orthorhombic Co3Ir3HfAs4 (Amm2, no. 38) by DFT (r2SCAN) (remark: doubtful: it includes the strain energy of another functional's geometry) => formation enthalpy -0.24 eV per atom
monoclinic ordered Si0.75Ge0.25O2 (P2, no. 3) by SevenNet-0+D3(BJ) (machine-learned potential) => formation enthalpy -2.45 eV per atom